DFT results

In6TeS5, sheet; PBE (remark: doubtful: it includes the strain energy of another functional's geometry); E_mix (reference: InTe and InS sheets of the same type): 7.045 meV atom⁻¹